DFT results

formula  space group  method  strongest infrared line [cm-1]  strongest infrared line's intensity [km/mol]  total infrared intensity [km/mol]  highest polar longitudinal frequency [cm-1]  experiment
orthorhombic Mg2ZnF6  Pnnm, #58  r²SCAN  378  359  2219  582  -
18H-silicon carbide  -  r²SCAN  801  1497  2591  978  SiC (3C (zincblende), F-43m): zone-centre LO phonon = 974 cm⁻¹ (inelastic X-ray scattering)
BaLaGaO4  P212121  r²SCAN  292  386  5291  703  -
trigonal InSiSe3  P-31m, #162  r2SCAN+rVV10 and r2SCAN  416  629  1215  434  -
triclinic In4Sn3O12  P1, #1  r²SCAN  414  1751  13275  716  -
LaYSb2O8  I-4  r²SCAN  682  2800  8896  780  -
rhombohedral ytterbium borate (YbBO3)  R-3c, #167  r2SCAN and HSE06  1218  2912  4455  1382  -
TaNbO5  Cc  r²SCAN  599  2847  14741  1001  -
Mg3AsP  P21/m  r2SCAN+rVV10 and r2SCAN  395  564  2157  447  -
cadmium metagermanate ilmenite  R-3, #148  r²SCAN  454  1697  3462  688  -
tetragonal HfTi2Pd4Sb4  I-42m, #121  r²SCAN  212  645  2071  243  -
triclinic SrV3(BO3)4  P1, #1  PBEsol+U  1084  4893  28825  1357  -
triclinic CrSO4·5H2O  P-1, #2  r2SCAN+U+rVV10 and HSE06  3352  3078  22218  3659  -
triclinic Ba2As6O11  P1, #1  r²SCAN  603  1616  12585  852  -
tetragonal Cd2SeS  P-4m2, #115  r2SCAN+rVV10 and r2SCAN  253  317  913  284  -
orthorhombic FeHfF6  Immm, #71  PBEsol+U  480  700  2742  613  -
orthorhombic Gd3AlO6  Cmc21, #36  r2SCAN and HSE06  225  854  7767  790  -
tetragonal RbInS2  I4/mcm, #140  r2SCAN+rVV10 and r2SCAN  253  472  951  326  -
hexagonal cesium magnesium iodide (CsMgI3)  P63/mmc, #194  r2SCAN+rVV10 and r2SCAN  225  342  704  252  -
tetragonal TmAgTe2  P-421m, #113  r2SCAN+rVV10 and r2SCAN  116  260  694  167  -
CuMg2GaSe4  I-42m  r²SCAN  282  655  1772  342  -
CaMn2As2  P-3m1  r2SCAN and HSE06  217  553  1182  265  -
AgZnAlF6  P-31c  r²SCAN  575  750  2281  657  -
rhombohedral Mg5Ni3O8  R-3m, #166  r2SCAN+U and HSE06  406  5783  9287  685  -
monoclinic GdWO4Cl  C2/m, #12  r2SCAN and HSE06  901  1386  5060  1003  -
beta-osmium tetraphosphide  P-1, #2  r²SCAN  253  336  1348  527  -
orthorhombic gallium(III) telluride (Ga2Te3)  Imm2, #44  r2SCAN+rVV10 and r2SCAN  171  284  823  241  -
Cu2O  Pn-3m  r²SCAN  646  588  601  670  -
monoclinic SrZn(SeO3)2  P21/c, #14  r²SCAN  669  722  4457  877  -
orthorhombic NaEuAsS4  Ama2, #40  PBEsol+U  395  258  1633  414  -
rhombohedral ZnNiF6  R-3, #148  r2SCAN+U  624  967  1992  685  -
triclinic BaNpO4(OH)·H2O  P-1, #2  r²SCAN  3549  1155  8106  3624  -